DFT results

crystal & system & method & remark & harmonic vibrational frequency (intensity-weighted average) [1/cm] \\
\hline
hydroxylated (101) face of α-cristobalite SiO₂ with 4.9 OH nm⁻² present as single silanols & band of the O-H stretch of weakly hydrogen-bonded OH bonded to Si (the higher in wavenumber of 2 such; 3 modes per cell) at the reacting site before the step O-H* + SiMe3Cl → O-SiMe2Cl* + CH4, cell area 1.6 nm² & rev-vdW-DF2 & such values missed their lab check in r2SCAN+rVV10 & 3622 \\